compound & space group & case & method & remark & result \\
\hline
gaseous SiHFCl & - & name: chlorofluorosilyl radical & G0W0@ωB97X-D3(BJ)//ωB97X-D3(BJ) & not checked against measurements & binding energy of occupied level 7, counted from the highest, with levels of like energy grouped 16.4 eV; binding energy of occupied level 8, counted from the highest, with levels of like energy grouped 16.7 eV; binding energy of occupied level 9, counted from the highest, with levels of like energy grouped 19.0 eV; binding energy of occupied level 10, counted from the highest, with levels of like energy grouped 19.3 eV; binding energy of occupied level 11, counted from the highest, with levels of like energy grouped 25.9 eV; binding energy of occupied level 12, counted from the highest, with levels of like energy grouped 37.6 eV \\
wurtzite aluminium nitride & P6$_3$mc & defect pair of Al-site Ga and Al-site Ca (Ga$_\text{Al}$–Ca$_\text{Al}$), charge 0, spin 1/2, about C1 symmetry, nucleus: N with 2 Al at 1.90 to 1.93 Å, 1 Ga at 1.95 Å and 1 Ca at 2.22 Å, with the most spin & DD-PBE0 on HSE06 geometries & - & a$_{iso}$(¹⁴N) 24.5 MHz; dipolar hyperfine coupling T of ¹⁴N (A∥ = A$_{iso}$ + 2T) 36.0 MHz; C$_Q$(¹⁴N) 4.77 MHz; spin-up minus spin-down electron count in the atom's Voronoi cell 0.756 electrons \\
hexagonal La$_2$O$_3$(0001) hydroxylated to 10.0 OH groups/nm² & - & surface O atom (bonded to H and 3 La, and to Hf of the adsorbate; donating an H bond to N; 0.2 Å below the adsorbate-free surface's top heavy atom) beside the adsorbed product of the step O-Hf(NEtMe)3* + H2O → O-Hf(NEtMe)2(OH)* + HNEtMe (earlier: Hf(NEtMe)4 binds at O-H and loses NEtMe as HNEtMe), surface concentration Γ = 0.83 nm⁻² & HSE06 ΔSCF on r2SCAN+rVV10 geometries & its lab check passed, but had no case like this; one of several forms of this termination; the surface is metastable, as it has a lower form; the product may have lower forms; a little less sure, as it converged slowly & E$_B$(O 1s) (adsorbate-free surface E$_{vac}$ = 0, calibrated to one experimental line) 533.88 eV \\
hafnium dioxide & - & PKA on the Hf sublattice, m-phase baddeleyite, axes a < b < c, monoclinic angle 99°, bound to 7 O, 192-atom cell, 0 K, struck atom sent about 3° off [001], 31° away from pointing at a bonded neighbour, impact parameter 1.1 Å relative to the O atom 1.8 Å in front, one simulation at a recoil energy of 39.1 eV & r2SCAN molecular dynamics & - & potential energy relative to the perfect crystal at 8.18 fs 3.32 eV; potential energy relative to the perfect crystal at 13.46 fs 6.79 eV; potential energy relative to the perfect crystal at 18.91 fs 9.20 eV; potential energy relative to the perfect crystal at 27.51 fs 14.35 eV; potential energy relative to the perfect crystal at 40.96 fs 14.49 eV; potential energy relative to the perfect crystal at 61.93 fs 19.52 eV \\
intact Si–N bond near the interface between Si$_3$N$_4$ and Si(001) & - & 0.5 Å into the Si from interface 1, total charge 0, reaction: among the atoms of Si-N + HF, a step that breaks F-H and forms Si-F and N-H & DFT-r2SCAN & one path at one site in one model; a more direct path may be much lower; not checked against measurements & activation barrier in the forward direction 0.56 eV; reverse barrier 0.69 eV \\
bulk AlSb (F-43m) in which 3.12% of the antimony sites are occupied by carbon (impurity density 5.4×10²⁰ cm⁻³) & - & periodic doping, neutral charge state, lattice vectors held at pristine r2SCAN+rVV10 values, SOC off & HSE06 on r2SCAN geometries & not checked against measurements & ΔE$_V$ on doping (host-core aligned) 0.073 eV; spectral weight retained by the valence band edge 95 %; VBM weight on C 0.8 %; E$_C$(doped) − E$_C$(undoped) with the host cores aligned -0.004 eV; spectral weight P$_{Km}$(k) of the conduction band edge state 59 %; C contribution to the conduction band minimum 4.8 % \\
Pt$_2$Al$_3$ & P$\bar{3}$m1 & freestanding [10$\bar{1}$0]-oriented nanowire, 0.44 nm in diameter,, wire stoichiometry Al$_4$Pt$_3$, 7 atoms in the 1D unit cell & RPBE on rescaled r2SCAN geometries & partly reconstructed from the ideal cut & broadened density of states at the Fermi level (E$_F$ in the band gap) 0.0255 states/(eV atom) \\
zinc-blende gallium(III) phosphide & F$\bar{4}$3m & defect pair of P-site N and Ga-site Mg (N$_\text{P}$–Mg$_\text{Ga}$), charge -1, atom: N with 3 Ga at 2.00 Å and 1 Mg at 2.11 Å, part of the defect & PBEsol ΔSCF on r2SCAN geometries & such values missed their lab check; one k-point can split like atoms by about 0.3 eV & N 1s core-level binding energy shift relative to substitutional N on the P site in charge state 0 -0.74 eV \\
non-crystalline In–Ga–Zn oxide with [In]:[Ga]:[Zn] = 1:3:6 & - & Zn atom (bonded to 4 O; 3.41 Å from the defect) at an O vacancy with one H 2.4 Å away (charge -1; as H on metal; the missing O was bonded to 2 In, 1 Ga and 1 Zn; the metals nearest to the vacant site are In at 1.7 Å, Ga at 1.9 Å, Zn at 2.3 Å, In at 2.6 Å and Zn at 3.4 Å) & DFT-r2SCAN & not checked against measurements; a learned potential made the glass; it may ionize in a larger cell; metals trap two of the electrons, and in HSE06 such forms are almost never as stable as charge +1; without the cell's charged background, about 0.2 eV higher per unit of positive charge; with the core hole its sign may differ & Zn 1s binding energy shift in the initial-state approximation, relative to the Zn mean in the pristine film -0.08 eV; initial-state Zn 1s core-level binding energy shift relative to the same atom in the defect-free structure 0.18 eV \\
amorphous In$_2$O$_3$ & - & nearest metal to an H on metal at an O vacancy holding one H (charge +1) & HSE06 ΔSCF on r2SCAN geometries & not checked against measurements; a learned potential made the glass; some sites include a lasting rearrangement of the glass & 1σ width of the In 3d core-level shift (CLS) distribution for the 21 sites where that species is In 0.23 eV \\
alpha-aluminium oxide & R$\bar{3}$c & defect pair of Al-site Zr and O-site N (Zr$_\text{Al}$–N$_\text{O}$), charge -1, spin 1/2, about C1 symmetry, nucleus: Al with 6 O at 1.81 to 1.99 Å, 3.58 Å from the atom with the most spin & DD-PBE0 on HSE06 geometries & - & quadrupole coupling constant C$_Q$(²⁷Al) -4.49 MHz; spin-up minus spin-down electron count in the atom's Voronoi cell 0.003 electrons \\
the gas-phase protolysis GeH2I2 + HI → GeHI3 + H2 & - & - & PBE0-D3(BJ)//ωB97X-D3(BJ) & - & ΔH$_{rxn}$ at 298 K -65.6 kJ mol⁻¹ \\